Computed values

crystal & symmetry & theory & remark & reaction energy for release of solid iodine [eV per I atom] \\
\hline
PdSe$_6$I$_2$ & P$\bar{1}$, No. 2 & optB86b-vdW & the crystal is unstable & -0.14 \\